Q: What does DFT-PBEsol give for the (11-20) surface of GaAlNAs [R3m] (7.1 Å film)?
A: The ionization potential is 4.99 eV.